First-principles data

clean (111) surface of copper, tetrakis(tert-butoxo)hafnium adsorbed on a full inhibitor layer of 3-hexyne (bound by hexyne → C6H9* + ½ H2; 2.7 per nm²), less one molecule per cell,, 1.48 nm² surface unit cell
functional: rev-vdW-DF2//r2SCAN+rVV10
remark: not checked against measurements
molecular adsorption energy (negative if bound): -0.87 eV

hydroxylated wurtzite ZnO(0001) (5.6 bridging OH/nm²), surface Zn atom (bonded to 4 O; 1.2 Å below the adsorbate-free surface's top heavy atom; one of 3 alike) beside reacted SiCl4 (split into Cl3Si (on O) and Cl (on Zn)), coverage 0.92 × 10¹⁴ cm⁻²
functional: r2SCAN ΔSCF on r2SCAN+rVV10 geometries
remark: its lab check passed, but had no case like this; the slab has an unscreened polarization field; other products may be lower
final-state (screening) part of the Zn 2p3/2 shift (relative to the substrate's own line): 0.21 eV

clean Si(001)-2×1, reaction GeH4(g) → GeH3* + H* (dissociative adsorption) at the two atoms of one dimer (bare Si and bare Si), 2.36 nm² cell
functional: transition-state theory on rev-vdW-DF2//r2SCAN+rVV10
remark: r2SCAN+rVV10 missed its lab check on barriers
log10 of the rate of crossing the barrier in s⁻¹ (from the gas at 1 Torr, per free site, 400 °C): 2.8
log10 of the rate of crossing the barrier in s⁻¹ (from the gas at 1 Torr, per free site, 600 °C): 2.9
log10 of the rate of crossing the barrier in s⁻¹ (from the gas at 1 Torr, per free site, 800 °C): 2.9
log10 of the rate of crossing the barrier in s⁻¹ (from the gas at 1 Torr, per free site, 1000 °C): 3.0
log10 of the rate constant of crossing the barrier in s⁻¹ (from the adsorbed state, 400 °C): 9.7
log10 of the rate constant of crossing the barrier in s⁻¹ (from the adsorbed state, 600 °C): 10.2

the reaction Al(C2H5)3Br* → Al(C2H5)3* + Br* on Al-terminated γ-TiAl(110)
functional: r2SCAN+rVV10//rev-vdW-DF2
remark: this method puts whole depositions too far uphill; the slab's lower magnetic state isn't used
reaction energy (each species adsorbed separately): -0.22 eV